Simulation summary

Q: What does r2SCAN+rVV10 on rescaled PBEsol geometries give for triangular 6-atom Cu islands on the (111) surface of Cu (Fm-3m) (unreconstructed, one layer high on the crystal's own sites, 6×6 cell, one bounded by A steps (square microfacets) and one by B steps (triangular microfacets)) (remark: not checked against measurements; includes the corners and the periodic images)?
A: The energy difference between A-step and B-step islands (EA − E_B) is 75.0 meV and the island energy difference ΔE (A-type minus B-type steps) normalized by the perimeter in atomic spacings is 7.2 meV.